First-principles data

| formula | symmetry | method | refractive index at 589 nm (at 36° from a) | refractive index at 589 nm (at 43° from c) | refractive index at 589 nm (at 48° from b) |
|---|---|---|---|---|---|
| Na6AuF12 | P-1 | r2SCAN shifted to the HSE06 gap | 1.57 | 1.71 | 2.29 |